{"compound": "La4GeAs2", "space_group": "I-42d", "system": "Pb substituting for Ge, 1 in 4", "method": "MS-PBEl", "remark": "doubtful: it includes the strain energy of another functional's geometry", "substitution energy [eV]": 0.5}
{"compound": "TiV₅Pd₂", "space_group": "P-4m2", "system": "molybdenum at the titanium position (Mo_Ti), 1/4 substitution", "method": "DFT-r2SCAN", "substitution energy [eV]": 0.7}
{"compound": "SnPtS3Se", "space_group": "C2/m", "system": "Al substituting for Pt, 1 in 8", "method": "DFT-HSE06", "substitution energy [eV]": -0.3}
{"compound": "β-AgGaO₂", "system": "zinc at the gallium position (ZnGa), 1/8 substitution", "method": "r2SCAN+D3(BJ)-ATM", "remark": "doubtful", "substitution energy [eV]": 2.7}
{"compound": "YIrZn", "space_group": "P31m", "system": "Sc substituting for Y, 1 in 9", "method": "DFT (LDA)", "remark": "doubtful: it includes the strain energy of another functional's geometry", "substitution energy [eV]": 0.1}
{"compound": "La₉In₃O₂", "space_group": "P-3m1", "system": "tin at the indium position (SnIn) (site 2 of 2), 1/6 substitution", "method": "DFT-HSE06", "substitution energy [eV]": -0.5}
{"compound": "high-pressure clinoenstatite (MgSiO3)", "space_group": "C2/c", "system": "In substituting for Mg (site 1 of 2), 1 in 12", "method": "PET-OMat-S+D3(BJ) (machine-learned potential)", "substitution energy [eV]": 3.4}
{"compound": "Ti₂TaMoCo₈", "space_group": "Pmm2", "system": "hafnium at the titanium position (HfTi) (next to 12 Co, 2 Ta and 2 Ti), 1/4 substitution", "method": "SevenNet-l3i5 (machine-learned potential)", "substitution energy [eV]": -0.2}
{"compound": "TlBr", "space_group": "P6₃/mmc", "system": "lead at the thallium position (PbTl), 1/18 substitution", "method": "DFT-r2SCAN", "remark": "doubtful", "substitution energy [eV]": 1.3}
{"compound": "SnTeS4", "system": "Ta substituting for Sn in a sheet, 1 in 12", "method": "DFT-HSE06", "remark": "doubtful: it includes the strain energy of another functional's geometry", "substitution energy [eV]": -2.2}
{"compound": "Sr₂In", "space_group": "P31m", "system": "mercury at the indium position (HgIn) (6-fold site), 1/9 substitution", "method": "r2SCAN+D3(BJ)-ATM", "substitution energy [eV]": 0.0}
{"compound": "AuCu₄Sn₃", "space_group": "Pmm2", "system": "silver at the gold position (AgAu), 1/4 substitution", "method": "DFT-HSE06", "substitution energy [eV]": 0.3}
{"compound": "Ba₄Ta₂O₉", "space_group": "P6₃/m", "system": "indium at the tantalum position (InTa), 1/4 substitution", "method": "BLYP", "remark": "doubtful: it includes the strain energy of another functional's geometry", "substitution energy [eV]": 9.9}
{"compound": "MgCd₂HgTe₄", "space_group": "Amm2", "system": "gallium at the cadmium position (GaCd), 1/8 substitution", "method": "DFT-PBEsol", "substitution energy [eV]": 0.8}
{"compound": "Cd₃ZnSe₂Te₂", "space_group": "Pm", "system": "sulfur at the selenium position (SSe) (next to 3 Cd and 1 Zn), 1/8 substitution", "method": "DFT-r2SCAN", "substitution energy [eV]": -0.1}
{"compound": "CaSc2O4", "space_group": "Cmcm", "system": "Na substituting for Ca, 1 in 6", "method": "MACE-MPA-0 (machine-learned potential)", "substitution energy [eV]": 3.3}
{"compound": "Zr₃MoRu₂Si₃", "space_group": "Cm", "system": "tantalum at the zirconium position (TaZr) (site 1 of 2), 1/9 substitution", "method": "WC", "remark": "doubtful: it includes the strain energy of another functional's geometry", "substitution energy [eV]": 0.7}
{"compound": "NiAl₂O₄", "space_group": "I4₁/amd", "system": "bismuth at the nickel position (BiNi), 1/4 substitution", "method": "DFT-PBEsol", "substitution energy [eV]": 0.7}
{"compound": "SnS", "space_group": "P4/m", "system": "Te substituting for S (site 1 of 2), 1 in 16", "method": "DFT-HSE06", "remark": "doubtful: it includes the strain energy of another functional's geometry", "substitution energy [eV]": 0.4}
{"compound": "3R-CuAlO₂", "system": "rhenium at the copper position (ReCu), 1/16 substitution", "method": "DFT-PBEsol", "substitution energy [eV]": 3.8}
{"compound": "β-Ge₃N₄", "space_group": "P6₃/m", "system": "platinum at the germanium position (PtGe), 1/12 substitution", "method": "PET-OMAD-S (machine-learned potential)", "substitution energy [eV]": 4.9}
{"compound": "TiPdPb", "space_group": "F-43m", "system": "Al substituting for Pb, 1 in 8", "method": "DFT-PBEsol", "substitution energy [eV]": -0.4}
{"compound": "Nb₆CN₅", "space_group": "P-6m2", "system": "bismuth at the niobium position (BiNb) (site 1 of 3), 1/24 substitution", "method": "AM05", "remark": "doubtful: it includes the strain energy of another functional's geometry", "substitution energy [eV]": 6.2}
{"compound": "wurtzstannite Cu₂ZnSnS₄", "system": "bismuth at the sulfur position (BiS) (site 3 of 3), 1/16 substitution", "method": "MACE-MPA-0 (machine-learned potential)", "substitution energy [eV]": 1.9}